| Crystal | Symmetry | System | Functional | Remark | Result |
|---|---|---|---|---|---|
| CaEuH2Br2 | P4mm | - | r2SCAN + SOC | - | m<sub>L</sub>(Eu) with spins along the c direction -0.035 Bohr magnetons; orbital contribution to the Eu magnetic moment with spins oriented along the a axis -0.022 Bohr magnetons |
| Cd0.65Zn0.35SnAs2 | I-42d | random alloy | hybrid DFT (HSE06) | - | calculated band gap 0.42 eV |
| tetragonal Cs<sub>2</sub>TcI<sub>2</sub>Br<sub>4</sub> | I4/mmm | - | r2SCAN + SOC | - | m<sub>L</sub>(Tc) with spins along the c direction 0.015 Bohr magnetons; m<sub>L</sub>(I) with spins along the c direction 0.013 Bohr magnetons; orbital contribution to the Tc magnetic moment with spins oriented along the a axis 0.073 Bohr magnetons; orbital contribution to the I magnetic moment with spins oriented along the a axis -0.008 Bohr magnetons |
| orthorhombic Co<sub>3</sub>Ir | Imm2 | - | r2SCAN + SOC | - | orbital moment μ<sub>L</sub> of Ir for b-axis magnetisation 0.038 Bohr magnetons; orbital contribution to the Ir magnetic moment with spins oriented along the a axis 0.049 Bohr magnetons |
| ZrTa(PO4)3 | R3c | at 300 K | DFT (r2SCAN) | - | κ<sub>lat</sub> (a axis) 1.7 W/mK; lattice contribution to the b-axis thermal conductivity 1.7 W/mK; lattice thermal conductivity along [001] 1.3 W/mK |
| triclinic CsCr<sub>4</sub>VSe<sub>8</sub> | P-1 | - | DFT (r2SCAN) | - | cohesive energy E<sub>c</sub> 3.80 eV atom⁻¹; mass per unit volume 5.40 g/cc |
| tetragonal CrAl<sub>4</sub> | I4/m | - | r2SCAN + SOC | - | magnetic anisotropy constant K 0.012 MJ/m³; magnetocrystalline anisotropy (MCA) 0.0054 meV per magnetic atom |
| monoclinic KGeVTe<sub>3</sub> | P2<sub>1</sub>/m | - | r2SCAN+rVV10 shifted to the HSE06 gap | - | direct-transition absorption onset at α = 10 × 10⁴ cm⁻¹ 1.44 eV |
| Mg3Co2Ga | Fd-3m | - | r2SCAN + SOC | - | magnetic anisotropy constant K -0.21 MJ/m³; magnetocrystalline anisotropy (MCA) -0.061 meV per magnetic atom |
| tetragonal Ni<sub>2</sub>Rh<sub>9</sub>Ir | P4/mmm | - | DFT (r2SCAN) | - | abs(C<sub>Q</sub>) for Ir 21.2 MHz; Ir NQR frequency ν<sub>NQR</sub> (highest line) 10.6 MHz |
| rhombohedral Ba<sub>7</sub>Pd(BO<sub>3</sub>)<sub>6</sub> | R-3 | p-type conduction | HSE06 + SOC | The holes are so heavy that they may hop rather than move in bands, which the calculation assumes | Seebeck coefficient at 600 K and a carrier concentration of 1e+18 cm⁻³ 791 uV/K; Seebeck coefficient at 600 K and a carrier concentration of 1e+19 cm⁻³ 593 uV/K; Seebeck coefficient at 600 K and a carrier concentration of 1e+20 cm⁻³ 394 uV/K; Seebeck coefficient at 600 K and a carrier concentration of 1e+21 cm⁻³ 192 uV/K |
| ML Bi<sub>2</sub>Se<sub>3</sub> on a 1T-TaSe<sub>2</sub> electrode | - | - | r2SCAN+rVV10 with HSE06 band edges | this method failed a lab check: a barrier's change between two contacts, against spectra | Φ<sub>Bn</sub> -0.50 eV |
| NbAs(001) on a tetragonal ZrO<sub>2</sub>(001) substrate | - | - | r2SCAN+rVV10 | - | dipole potential step across the interface 0.01 eV |
| monoclinic La<sub>3</sub>AuO<sub>6</sub> | P2/m | at a temperature of 300 K | DFT (r2SCAN) | - | lattice thermal conductivity κ<sub>L</sub> 2.8 W/mK; phonon thermal conductivity of the isotopically pure crystal 2.8 W/mK; lattice thermal conductivity at a grain size of 100 nm 2.3 W/mK; phononic thermal diffusivity 1.2 mm²/s; heat-capacity-weighted anharmonic linewidth (% of frequency) 4.3 |
| NiS(11-20) on a GdVO<sub>4</sub>(110) substrate | - | - | r2SCAN+rVV10 | - | shortest interatomic distance across the interface 2.09 Å; dipole potential step across the interface 0.13 eV |
| trigonal AuNb<sub>2</sub>Se<sub>4</sub> | P3m1 | - | r2SCAN+rVV10 | - | V<sub>zz</sub>(Au) -17.8 ×10²¹ V/m²; electric field gradient asymmetry η at the gold nucleus 0.00; abs(C<sub>Q</sub>) for Au 235 MHz; Au NQR frequency ν<sub>NQR</sub> (highest line) 118 MHz |
| Pb2InNpBr8 | P2/m | - | r2SCAN+rVV10 | - | site-resolved magnetic moment (Np) 3.75 Bohr magnetons |
| orthorhombic BaMnF<sub>4</sub> | Cmc2<sub>1</sub> | - | r2SCAN + SOC | - | orbital magnetic moment of manganese with spins along [−0.84 1 0] 0.002 Bohr magnetons; m<sub>L</sub>(Mn) with spins along the c direction 0.002 Bohr magnetons |
| tetragonal ScTaFe<sub>2</sub> | P4/mmm | - | r2SCAN + SOC | - | magnetic anisotropy constant K 2.34 MJ/m³; magnetocrystalline anisotropy (MCA) 0.43 meV per magnetic atom |
| rhombohedral ordered Hg<sub>0.25</sub>Cd<sub>0.75</sub>Br<sub>2</sub> | R-3m | - | r2SCAN+rVV10 | - | V<sub>zz</sub>(Hg) 1.96 ×10²¹ V/m²; electric field gradient asymmetry η at the mercury nucleus 0.00; abs(C<sub>Q</sub>) for Hg 18.3 MHz; Hg NQR frequency ν<sub>NQR</sub> (highest line) 9.17 MHz |
| R3m BaTiO3(11-20) on R-3m RbNdO2(10-14) | - | - | r2SCAN+rVV10 | - | dipole potential step across the interface 1.47 eV |
| monoclinic BiMnIn<sub>2</sub>S<sub>6</sub> | P2<sub>1</sub>/m | at a temperature of 300 K | r2SCAN+rVV10 | - | median mean free path of heat carriers 20 nm; median phonon group velocity (heat-carrying modes) 1.6 km/s; median heat-carrier lifetime 11 ps |
| hexagonal GdIr<sub>3</sub>B<sub>2</sub> | P6/mmm | - | DFT (r2SCAN) | - | abs(C<sub>Q</sub>) for Ir 114 MHz; Ir NQR frequency ν<sub>NQR</sub> (highest line) 57.3 MHz; V<sub>zz</sub>(B) 0.12 ×10²¹ V/m²; abs(C<sub>Q</sub>) for B 0.118 MHz; B NQR frequency ν<sub>NQR</sub> (highest line) 0.059 MHz |
| AgZnInSe3 | Cm | - | r2SCAN+rVV10 and r2SCAN | - | polaron-renormalised hole mass 0.95 m_0 |
| rhombohedral Li<sub>2</sub>SrMnCl<sub>6</sub> | R3 | - | r2SCAN + SOC | - | magnetic anisotropy constant K -0.0010 MJ/m³; magnetocrystalline anisotropy (MCA) -0.0015 meV per magnetic atom |
| Mn2Ni9Ir | P4/mmm | 193Ir Mössbauer spectrum | DFT (r2SCAN) | - | electric quadrupole splitting at the iridium nucleus -0.07 mm/s |
| orthorhombic CsAuO<sub>2</sub> | Cmcm | - | DFT (r2SCAN) | - | abs(C<sub>Q</sub>) for Au 189 MHz; Au NQR frequency ν<sub>NQR</sub> (highest line) 102 MHz |
| c-In<sub>2</sub>O<sub>3</sub> | - | chlorine atom occupying an oxygen lattice site (ClO), at the defect's most favorable μ limit | r2SCAN with HSE06 band edges | further charges may be stable | formation energy at the VBM for charge state +1 -1.12 eV |
| tetragonal NbV<sub>2</sub>Fe<sub>3</sub> | P4/mmm | - | DFT (r2SCAN) | - | spin wave stiffness parameter D<sub>sw</sub> 1680 meV Å²; exchange constant A 26 pJ/m |
| ZnBeTe2 | Pmn21 | interstitial Be | hybrid DFT (HSE06) | - | ε(+2/+1) − E<sub>v</sub> 0.55 eV; E<sub>c</sub> − ε(+2/+1) 2.02 eV; ε(+1/0) − E<sub>v</sub> 0.99 eV; E<sub>c</sub> − ε(+1/0) 1.58 eV; E<sub>c</sub> − ε(0/−2) 0.29 eV |
| monoclinic MnTaO<sub>4</sub> | P2/c | - | r2SCAN + SOC | - | magnetic anisotropy constant K 0.11 MJ/m³; magnetocrystalline anisotropy (MCA) 0.044 meV per magnetic atom |
| kesterite Cu<sub>2</sub>ZnGeTe<sub>4</sub> | - | gadolinium atom occupying a copper lattice site (GdCu), direct coordinates 0 0.5 0.25, Wyckoff symbol 2c | hybrid DFT (HSE06) | further charges may be stable; 4f levels left out | ε(+2/0) − E<sub>v</sub> 0.15 eV; E<sub>c</sub> − ε(+2/0) 0.39 eV |